r²SCAN gives ScInTeS5 (space group P1) a direction-averaged hole mass mh (harmonic mean) of 1.634 m_0, a Voigt–Reuss–Hill shear modulus of 9.43 GPa, a polycrystalline Young's modulus (Hill) of 24.06 GPa, a polycrystalline Poisson's ratio ν (Hill average) of 0.275 and a longitudinal sound velocity vl (polycrystalline) of 3.053 km/s.

r²SCAN gives Mg2Sn2Se3Te (space group Cm) (biaxial ε∥ = -1%, (100) plane) (remark: without LO-TO splitting) an ω_max(Γ) of 241 cm-1.

MS2 predicts that RbScTe2 (space group P63/mmc) has a theoretical minimum direct band gap of 1.778 eV.

GW (G0W0@r2SCAN) gives SrAlInSnO6 (space group R3) a theoretical energy gap of 4.06 eV.